r²SCAN gives a neutral Ru-on-Sn antisite in ZrRu2Sn (P4/mmm) (32-atom cell, from the pure elements) a formation energy of 2.2 eV.

SCAN+rVV10 gives a neutral Ga_As center in AsBa2GaP (Pmmn) (relative to the pure elements, supercell of 30 atoms) (remark: doubtful: it includes the strain energy of another functional's geometry) a formation energy of 2.3 eV.

PET-MAD-S 1.6 (machine-learned potential) predicts that a neutral Ag_Ti center (next to 4 Ag and 8 Ti) in AgAuTi4 (P4/mmm) (relative to the pure elements, supercell of 24 atoms) has a formation energy of 0.9 eV.

r2SCAN+SOC gives a neutral Si_Ga center in CaGaSiSr (Amm2) (relative to the pure elements, supercell of 28 atoms) (remark: doubtful: it includes the strain energy of another functional's geometry) a formation energy of -0.1 eV.

r2SCAN+SOC gives a neutral Si_Te center in a sheet of Si2Te3 (30-site supercell, μ_Si at the Si-rich limit) (remark: doubtful: it includes the strain energy of another functional's geometry) a formation energy of 1.6 eV.

r²SCAN predicts that a neutral v_Zn center in La5TeZn2 (I4/mcm) (relative to the pure elements, supercell of 32 atoms) has a formation energy of 1.3 eV.

r²SCAN predicts that a neutral Y-on-Bi antisite in K2YBiS4 (P2/m) (32-atom cell, from the pure elements) has a formation energy of -5.1 eV.

PET-OMat-S+D3(BJ) (machine-learned potential) gives a neutral Au_Ag center (next to 4 Te) in Ag5AuTe8 (I-4) (relative to the pure elements, supercell of 28 atoms) a formation energy of 0.2 eV.

PET-OMat-S (machine-learned potential) gives a neutral Hf-on-Cu antisite in Hf3AuCu2Zn3 (P31m) (27-atom cell, from the pure elements) a formation energy of 2.3 eV.

HSE predicts that a neutral Mn-on-Si antisite (4-fold site) in LaYMn4Si4 (P4/mmm) (30-atom cell, from the pure elements) (remark: doubtful: it includes the strain energy of another functional's geometry) has a formation energy of 3.1 eV.

HSE gives a neutral Cu_i center in Mo3NbSSe7 (P3m1) (relative to the pure elements, supercell of 36 atoms) (remark: doubtful: it includes the strain energy of another functional's geometry) a formation energy of 0.3 eV.

PET-OMat-S (machine-learned potential) predicts that a neutral Mg_Al center in Al2Ga2Mg (I4/mmm) (relative to the pure elements, supercell of 45 atoms) has a formation energy of -0.1 eV.

SevenNet-l3i5 (machine-learned potential) gives a neutral Cu-on-Mg antisite (site 2 of 3) in Mg3PdCu (Cmcm) (30-atom cell, from the pure elements) a formation energy of 0.6 eV.

AM05 gives a neutral v_Al center in Al2FeZr6 (P-62m) (relative to the pure elements, supercell of 27 atoms) (remark: doubtful: it includes the strain energy of another functional's geometry) a formation energy of 2.8 eV.

r²SCAN predicts that a neutral Al interstitial in Ga2Al5As7 (Imm2) (28-atom cell, from the pure elements) has a formation energy of 3.5 eV.

r²SCAN predicts that a neutral v_S center (site 1 of 3) in MoS3Te5W3 (P1) (relative to the pure elements, supercell of 24 atoms) (remark: doubtful: it includes the strain energy of another functional's geometry) has a formation energy of 3.5 eV.